| compound | space group | theory | remark | result |
|---|---|---|---|---|
| HfPdAg | C2/m | r2SCAN meta-GGA | - | DOS at the Fermi level 0.33 per eV per atom |
| Pt5Cu2Ge | Pbam | r2SCAN meta-GGA | - | average QTAIM atomic volume of Pt 16.7 Å^3; average QTAIM atomic volume of Cu 10.0 Å^3; average QTAIM atomic volume of Ge 10.9 Å^3 |
| Li6AsS5I | Cc | HSE06 hybrid DFT | - | calculated electronic band gap 2.46 eV |
| Ca2Cu15Ga2 | R-3m | r2SCAN meta-GGA | - | real dielectric function ε1(633 nm) -13; optical dielectric constant (imaginary part, 633 nm) 12 |
| Sr3Ti2O6 | Immm | r²SCAN+U | - | net magnetic moment μ 0.00 μB per atom |
| NdNiAl4 | Cmcm | r2SCAN meta-GGA | - | second-order elastic constant C11 188 GPa; second-order elastic constant C12 41.9 GPa; second-order elastic constant C13 71.2 GPa; second-order elastic constant C22 180 GPa; second-order elastic constant C23 48.9 GPa; second-order elastic constant C33 157 GPa |
| SnF2 | Cc | r²SCAN+rVV10 | elastically unstable | second-order elastic constant C11 27.7 GPa; second-order elastic constant C12 8.9 GPa; second-order elastic constant C13 10.3 GPa; second-order elastic constant C22 26.4 GPa; second-order elastic constant C23 13.6 GPa; second-order elastic constant C33 31.8 GPa |
| Na16Ba6N | Im-3m | r2SCAN meta-GGA | metallic, and in good metals electrons carry most of the heat | bulk/shear modulus ratio 1.91; longitudinal sound velocity 2.75 km s⁻¹; shear sound velocity 1.53 km s⁻¹; average elastic wave velocity vm 1.70 km s⁻¹; T_Debye 146 K; minimum lattice thermal conductivity 0.27 W/m-K |
| La2Pt4B | P21/m | r2SCAN meta-GGA | - | distance between the nearest platinum and boron atoms 2.04 Å; distance between the nearest lanthanum and boron atoms 2.85 Å; distance between the nearest lanthanum and platinum atoms 3.05 Å |
| DyCoSi2 | Cmcm | r2SCAN meta-GGA | - | mean Bader effective charge QB of Dy 1.60 e; mean Bader effective charge QB of Co -1.02 e; mean Bader effective charge QB of Si -0.29 e |
| CaCu6As2 | P4/mmm | r2SCAN meta-GGA | - | lightness (L*) 78; a* -2; CIELAB b* (+ yellow, − blue) 11; chroma (C*ab) 11 |
| Pt2PdIn | I-4m2 | r2SCAN meta-GGA | - | shear elastic modulus 53.7 GPa; modulus of elasticity 148 GPa; Poisson ratio 0.37; theoretical density 15.7 g/cm³; inverse volume compressibility 195 GPa; universal anisotropy 0.86 |
| NbPt7 | C2/m | r2SCAN meta-GGA | - | D(EF) with spin-orbit interaction 0.73 per eV per atom; cohesive energy with SOC 5.69 eV per atom |
| LiIn2TiCl6 | P-1 | r²SCAN+U shifted to the HSE06 gap | - | principal refractive index at 589 nm (34° from b) 2.07; refractive index (589 nm, 45° from c) 2.09; index of refraction at 33° to the a-axis for a wavelength of 589 nm 2.12 |
| Sr3NbAs3O | Pnma | r²SCAN+rVV10 | - | bulk/shear modulus ratio 2.12; longitudinal sound velocity 4.22 km s⁻¹; shear sound velocity 2.27 km s⁻¹; average elastic wave velocity vm 2.54 km s⁻¹; T_Debye 250 K; minimum lattice thermal conductivity 0.53 W/m-K |
| CaBiCrO5 | P21/c | r²SCAN+U | - | ΔE_hull 52 meV per atom; theoretical density 4.98 g/cm³; energy of formation including the spin-orbit interaction -2.088 eV per atom |
| Sr3Ga10TiO20 | C2/m | r2SCAN meta-GGA | - | shear elastic modulus 50.4 GPa; modulus of elasticity 131 GPa; Poisson ratio 0.30; theoretical density 5.04 g/cm³; inverse volume compressibility 107 GPa; universal anisotropy 0.51 |
| tetragonal CsAuCl3 perovskite | - | r²SCAN+rVV10 | - | in-plane (ab) electron effective mass 0.15 m0 |
| MnP5O15 | P21/m | r²SCAN+U+rVV10 | - | cell volume per atom 13.3 Å³ per atom |
| VPt6In | P4/mmm | r²SCAN + spin-orbit coupling | - | magnetic anisotropy constant K 2.83 MJ/m³; magnetocrystalline anisotropy (MCA) 2.2 meV per magnetic atom |
| Au2AgAl | I4/mmm | r2SCAN meta-GGA | - | distance between the nearest gold and silver atoms 2.80 Å; distance between the nearest gold and aluminum atoms 2.80 Å |
| delafossite EuCuO2 | - | r²SCAN+U | - | O quadrupolar coupling magnitude 3.15 MHz; highest-frequency O NQR line 0.944 MHz |
| YCo3Si2 | Imma | r2SCAN meta-GGA | - | average QTAIM atomic volume of Y 14.1 Å^3; average QTAIM atomic volume of Co 13.7 Å^3; average QTAIM atomic volume of Si 12.2 Å^3 |
| CrTe2I | C2/m | r²SCAN+rVV10 | - | average QTAIM atomic volume of Cr 12.3 Å^3; average QTAIM atomic volume of Te 35.9 Å^3; average QTAIM atomic volume of I 41.0 Å^3 |